Calculated properties

When the Cu-Al compound Cu2Al3 [P-3m1] is calculated with MACE-MPA-0 (machine-learned potential), the volume is 15 Å³/atom.

We ran PBEsol on Zn4S3Te [Amm2] and found that its volume is 21 Å³/atom.